Rh4GeB (Pnma), (102) surface
functional: r2SCAN
work function φ: 4.86 eV

CdMnTe2 (P-4m2)
functional: r2SCAN+rVV10
magnetization M: 0.00 μB/atom

MgRhSn2 (011) surface (P21/c)
functional: r2SCAN
surface energy σ: 0.52 J/m2

Sr8O7(O2) (C2/c)
functional: r2SCAN
D_calc: 4.94 g/cm³
energy relative to the most stable decomposition products: 40 meV per atom
atomisation energy per atom: 5.13 eV atom⁻¹

K2Ti2O3Se2 (C2/m)
functional: HSE06
magnetization M: 0.00 μB/atom

Mo2Tc2C3 (10-12) surface (P63/mmc)
functional: r2SCAN
surface energy σ: 3.36 J/m2

Y3IrC (Cmcm)
functional: r2SCAN
D_calc: 7.37 g/cm³
energy relative to the most stable decomposition products: 89 meV per atom
atomisation energy per atom: 5.98 eV atom⁻¹
density of states at the Fermi level: 0.54 per eV per atom

double perovskite Ca2MgIrO6
functional: r2SCAN
cell volume per atom: 11.4 Å³/atom

Sm2MgZrO6 (P21/c)
functional: HSE06
D_calc: 6.76 g/cm³
energy relative to the most stable decomposition products: 26 meV per atom

SrCa3Hf4O12 (Pm), neutral oxygen vacancy, oxygen-rich environment
functional: r2SCAN
defect formation energy: 7.13 eV

SrRhGe3 (103) surface (I4mm)
functional: r2SCAN
surface energy σ: 1.01 J/m2

HfZrAg2 (P4mm)
functional: r2SCAN
D_calc: 10.25 g/cm³
atomisation energy per atom: 4.56 eV atom⁻¹
density of states at the Fermi level: 0.54 per eV per atom